Calculated properties

PBE predicts that Ti$_{2}$NBr (Pmm2, #25) (+0.75% isotropic strain within the (001) plane) has a largest Br–ligand distance in the first coordination shell of 3.405 Å and an ε$_{⊥}$ (normal to the (001) plane) of -0.423 %. PBE predicts that Bi4AsO4Br (C2/m) (-1% uniaxial strain along [100]) has a largest Br–ligand distance in the first coordination shell of 4.224 Å and an average lateral strain of 0.201 %. LDA gives In$_{2}$BrI (Cm, #8) (+2% isotropic strain within the (001) plane) a largest Br–ligand distance in the first coordination shell of 3.311 Å and an ε$_{⊥}$ (normal to the (001) plane) of -2.004 %. PBE+D3(BJ) predicts that NbSe$_{2}$Br$_{2}$ (C2/m, #12) (+3.6% isotropic strain within the (001) plane) has a largest Br–ligand distance in the first coordination shell of 2.813 Å and an ε$_{⊥}$ (normal to the (001) plane) of -1.859 %. PBE+D3(BJ) gives demicheleite-(Br) (bismuth sulfobromide) a largest Br–ligand distance in the first coordination shell of 3.044 Å. PBE+D3(BJ) gives In$_{2}$PBr (Pmn2$_{1}$, #31) a largest Br–ligand distance in the first coordination shell of 2.759 Å.